Computed values

Q: What does MACE-MPA-0+D3(BJ) (machine-learned potential) give for ordered Sc$_{0.75}$In$_{0.25}$N (space group Pm-3m) (-2% [111] uniaxial strain)?
A: The energy relative to the unstrained structure is 5.365 meV atom⁻¹ and the tension-positive uniaxial stress is -7.434 GPa.

Q: What does r2SCAN give for β-SrGeP$_{2}$O$_{8}$ (-1% [010] uniaxial strain)?
A: The energy relative to the unstrained structure is 0.914 meV atom⁻¹ and the tension-positive uniaxial stress is -2.400 GPa.

Q: What does MEAM (force field) give for cubic aluminium nitride (space group F-43m) (-1% [111] uniaxial strain)?
A: The energy relative to the unstrained structure is 0.840 meV atom⁻¹ and the tension-positive uniaxial stress is -2.573 GPa.

Q: What does PBEsol give for Al$_{3}$NPAs (space group Imm2) (biaxial ε$_{∥}$ = -1%, (001) plane)?
A: The energy relative to the unstrained structure is 1.541 meV atom⁻¹ and the average in-plane stress (tensile positive) is -1.456 GPa.

Task: estimate the r2SCAN result for ordered AgGaS$_{0.5}$Se$_{1.5}$ (space group C2) (biaxial ε$_{∥}$ = +0.8%, (001) plane).
Answer: energy relative to the unstrained structure 0.717 meV atom⁻¹ and average in-plane stress (tensile positive) 0.608 GPa

Task: estimate the PBEsol result for CuAgB$_{2}$S$_{2}$Se$_{2}$ (space group C2) ((010) in-plane biaxial strain of +1.6%, no out-of-plane cell relaxation).
Answer: energy relative to the unstrained structure 5.658 meV atom⁻¹ and average in-plane stress (tensile positive) 3.391 GPa

Q: What does PET-OMat-S (machine-learned potential) give for cadmium diarsenide (space group I4$_{1}$22) ((110) in-plane biaxial strain of -4.5%, no out-of-plane cell relaxation)?
A: The energy relative to the unstrained structure is 34.85 meV atom⁻¹ and the average in-plane stress (tensile positive) is -5.258 GPa.

Q: What does r2SCAN give for InAl$_{5}$As$_{3}$Sb$_{3}$ (space group P3m1) (biaxial ε$_{∥}$ = -0.5%, (11-20) plane)?
A: The energy relative to the unstrained structure is 0.544 meV atom⁻¹ and the average in-plane stress (tensile positive) is -0.648 GPa.

Task: estimate the r2SCAN result for Cs$_{4}$Cu$_{3}$Ag (space group Pmm2) (biaxial ε$_{∥}$ = +1%, (001) plane).
Answer: energy relative to the unstrained structure 0.508 meV atom⁻¹ and average in-plane stress (tensile positive) 0.199 GPa

Q: What does PET-OMat-S (machine-learned potential) give for Sc$_{6}$As$_{2}$PSe$_{3}$ (space group C2/m) (+1.2% [100] uniaxial strain)?
A: The energy relative to the unstrained structure is 1.212 meV atom⁻¹ and the tension-positive uniaxial stress is 1.578 GPa.

Task: estimate the PET-MAD-S 1.6 (machine-learned potential) result for Ga4N3As (space group P3m1) (+3% uniaxial strain along [1-100], other dimensions held).
Answer: energy relative to the unstrained structure 7.731 meV atom⁻¹ and tension-positive uniaxial stress 5.918 GPa

Q: What does r2SCAN give for K$_{3}$AlP$_{2}$ (space group Ibam) ((001) in-plane biaxial strain of +2.4%, no out-of-plane cell relaxation)?
A: The energy relative to the unstrained structure is 5.156 meV atom⁻¹ and the average in-plane stress (tensile positive) is 1.122 GPa.